Within r²SCAN+rVV10 with HSE06 band edges, the cobalt(0001)/germanium dioxide (110) (rutile structure) interface is found to have an electron barrier height of 0.66 eV.
Within r²SCAN+rVV10, the nickel monoaluminide (110)/hafnium disilicide (101) (C49 type) interface is found to have a metal–substrate distance of 1.92 Å.
Within r²SCAN+rVV10, an yttrium antimonide (100)/SrAgP(101̄4) stack (remark: this method failed a lab check: work of separation) is found to have an interface separation energy of 0.99 J/m2.
Within r²SCAN+rVV10 with HSE06 band edges, the yttrium(0001)/yttrium fluoride (001) (β-YF3 type) interface is found to have an electron barrier height of 2.66 eV.
a Ta₂AlC(0001)/vanadium pentoxide (001) stack was studied in r²SCAN+rVV10 (remark: this method failed a lab check: work of separation), where its interface separation energy equals 4.03 J/m2.
Sr₂ZnN₂(001) grown on magnesium selenide (100) was studied in r²SCAN+rVV10 with HSE06 band edges, where its ΔE_v (Sr₂ZnN₂ relative to MgSe) equals -0.67 eV and its ΔE_c (Sr₂ZnN₂ relative to MgSe) equals -1.58 eV.
Within r2SCAN, the Sn impurity in Ti at T = 600 K is found to have a ΔG_seg at grain boundaries of -0.231 eV, a segregation energy at the most favorable site of -0.368 eV and a volume misfit of the solute atom of 3.405 Å3.
Within HSE06, Ge in place of Ga or In at the interface of In0.5Ga0.5P on GaAs(001) (1.56×10¹⁴ per cm²) is found to have a site energy when replacing gallium in the interior of GaAs, with the main interface site taken as zero of 0.04 eV, an energy with respect to the main interfacial site when substituting for gallium in the fourth atomic layer of GaAs of 0.01 eV, an energy at the Ga site in the second atomic layer of GaAs relative to the main interface site of 0.00 eV and a site energy when replacing indium in the interior of In₀.₅Ga₀.₅P, with the main interface site taken as zero of 0.10 eV.
Within r²SCAN+rVV10 with HSE06 band edges, tellurium(101̄0) grown on rhombohedral lanthanum aluminate (112̄0) is found to have a ΔE_v (Te relative to LaAlO₃) of 2.65 eV and a ΔE_c (Te relative to LaAlO₃) of -2.18 eV.
Within r²SCAN+rVV10 with dielectric-dependent hybrid r²SCAN band edges, cadmium tin arsenide (110) grown on silver indium selenide (110) (remark: not checked against measurements) is found to have a ΔE_v (CdSnAs₂ relative to AgInSe₂) of 0.58 eV and a ΔE_c (CdSnAs₂ relative to AgInSe₂) of -0.27 eV.
magnesium germanide (110) grown on barium orthovanadate (011̄2) was studied in r²SCAN+rVV10 with HSE06 band edges, where its ΔE_v (Mg₂Ge relative to Ba₃V₂O₈) equals 4.54 eV and its ΔE_c (Mg₂Ge relative to Ba₃V₂O₈) equals -0.38 eV.
P63/mcm Hf5Si3(10-10) on Pbca PdS2(001) was studied in r²SCAN+rVV10 with HSE06 band edges (remark: this method failed a lab check: a barrier's change between two metals on one substrate), where its electron barrier height equals 0.44 eV and its hole barrier height equals 0.47 eV.
Within r²SCAN+rVV10, a pentatitanium trisilicide (101̄0)/indium phosphide (110) stack (remark: this method failed a lab check: work of separation) is found to have an interface separation energy of 2.79 J/m2.
a WSSe/MoTeS heterobilayer was studied in r²SCAN+rVV10 with HSE06 band edges, where its ΔE_c (WSSe relative to MoTeS) equals 1.365 eV.
a HfSiS(001)/Sb₂TeSe₂(0001) stack was studied in r²SCAN+rVV10 (remark: this method failed a lab check: work of separation), where its interface separation energy equals 0.34 J/m2.
Within r²SCAN+rVV10, the titanium nitride (001)/hafnium oxide (001) (baddeleyite structure) interface is found to have a metal–substrate distance of 2.04 Å.
Within r2SCAN, erbium arsenide on germanium(111) is found to have an interface energy of 0.28 J/m2.
a manganese phosphorus trisulfide (001)/zinc orthostannate (101) [spinel (111)] stack was studied in r²SCAN+rVV10, where its interface separation energy equals 0.58 J/m2, its minimum interfacial distance equals 2.28 Å and its interface dipole equals -0.63 eV.
a lanthanum copper oxyselenide (102)/InGaAs₂(100) [zincblende (110)] stack was studied in r²SCAN+rVV10, where its interface separation energy equals 0.78 J/m2, its minimum interfacial distance equals 2.23 Å and its interface dipole equals -0.87 eV.
Within HSE06 + spin-orbit coupling, In0.8125Al0.1875As0.0625P0.9375/InP on InP(001) is found to have a ΔE_c (InP relative to In₀.₈₁₂₅Al₀.₁₈₇₅As₀.₀₆₂₅P₀.₉₃₇₅) of -0.221 eV, a ΔE_v (In₀.₈₁₂₅Al₀.₁₈₇₅As₀.₀₆₂₅P₀.₉₃₇₅ relative to InP) of -0.024 eV, a calculated band gap of In₀.₈₁₂₅Al₀.₁₈₇₅As₀.₀₆₂₅P₀.₉₃₇₅ of 1.630 eV and a calculated band gap of InP of 1.384 eV.
P in place of Si at the interface of Ti3SiC2(0001) on 4H-SiC(0001) (3.05×10¹⁴ per cm²) was studied in r2SCAN (remark: carriers limit the shift; an idealized interface; this method failed its lab check on Si and Ge), where its ΔΦ_Bn (doped − undoped) equals -0.60 eV.
Within r²SCAN+rVV10 with HSE06 band edges, monolayer ZrNCl on VTe2 (remark: this method failed a lab check: a barrier's change between two contacts, against spectra) is found to have an electron barrier height of 0.30 eV and a hole barrier height of 2.581 eV.
Within r²SCAN+rVV10, a ruthenium(0001)/cubic cadmium sulfide (111)A stack is found to have a minimum interfacial distance of 2.28 Å and an interface dipole of 0.96 eV.
Within r²SCAN+rVV10, a FeNi(100)/zinc telluride (110) stack is found to have a minimum interfacial distance of 2.43 Å and an interface dipole of 0.13 eV.